Computed values

r²SCAN+rVV10//rev-vdW-DF2 run on Si2H6* on Mo(111) (remark: the same calculation in rev-vdW-DF2 missed its lab check on binding energies; some starts fell apart, so it may be short-lived) finished: harmonic Gibbs free energy of adsorption at 10 Pa and 200 °C = -1.10 eV, harmonic Gibbs free energy of adsorption at 10 Pa and 300 °C = -0.84 eV, harmonic Gibbs free energy of adsorption at 10 Pa and 400 °C = -0.58 eV